Computed values

- (101) face of alpha-cristobalite SiO2 carrying 4.9 hydroxyls per square nanometre as single silanols, C atom (in C9H17N2O3Ti; bonded to H and 2 C; C-C 1.34 to 1.47 Å) of the adsorbed product of the step O-Ti(C5H5)(NMe2)2* + O3 → O-Ti(NMe2)2(C5H5O3)* (earlier: TiCp(NMe2)3 binds at O-H and loses NMe2 as HNMe2), coverage 0.61 per nm²: r2SCAN+rVV10 (remark: the product may have lower forms) bond length C-H 1.08 Å, height above the adsorbate-free surface's top heavy atom 3.4 Å